First-principles data

| formula | space group | expt. | method | bulk modulus K [GPa] |
|---|---|---|---|---|
| La4RhPd | P4/mcc, tetragonal | - | GGA-PBEsol | 50 |
| ZrCoZn | P-62m, hexagonal | - | GGA-PBEsol | 153 |
| AgCuIn2Se4 | I-42m, tetragonal | - | GGA-PBEsol | 59 |
| Cu2CdO4 | I4_1/a, tetragonal | - | SG4 | 141 |
| YNiAl4Ge2 | R-3m | - | GGA-PBEsol | 93 |
| ZnSnPBi | Cc, monoclinic | - | PET-MAD-S 1.6 (machine-learned potential) | 50 |
| Mn3CoNi4Al8 | I4/mmm, tetragonal | - | MACE-MPA-0 (machine-learned potential) | 136 |
| Ag5In2Sn2 | P-1 | - | GGA-PBEsol | 79 |
| NbTa4Mo4 | Imm2 | - | SevenNet-l3i5 (machine-learned potential) | 216 |
| La2Co2PbGe3Si2 | C2, monoclinic | - | GGA-PBEsol | 102 |
| RbKMg2BiSb | Imm2, orthorhombic | - | PET-OMAD-S (machine-learned potential) | 20 |
| Au2Ag3 | C2/m, monoclinic | - | GGA-PBEsol | 140 |
| Y3CuZnAg | I4/mmm | - | r²SCAN | 70 |
| rock-salt BaTe | Fm-3m | bulk modulus 30.5 GPa (NaCl type, mean cation polyhedral modulus, equals crystal's by symmetry) | HSEsol+SOC | 33 |
| Rb3KCl8 | P1, triclinic | - | PET-MAD-S 1.6 (machine-learned potential) | 12 |
| Ru3Ir2Co | P-3m1, trigonal | - | GGA-PBEsol | 332 |
| Y2SiGeO7 | P43 | - | HSE06 | 150 |
| Be2CuGaS4 | I-42m | - | GGA-PBEsol | 93 |
| NbRhPt3 | Cmcm | - | GGA-PBEsol | 280 |
| NbV2C2 | R-3m, rhombohedral | - | SevenNet-0 (machine-learned potential) | 230 |
| Ti3Co2Au3 | P-62m, hexagonal | - | EAM (force field) | 129 |
| CdHg3Se2S2 | Cmm2 | - | Stillinger-Weber (force field) | 59 |
| BaPd2Ge | P6_3/mmc, hexagonal | - | GGA-PBEsol | 68 |
| BaMgAg2V2O8 | P-3, trigonal | - | GGA-PBEsol | 92 |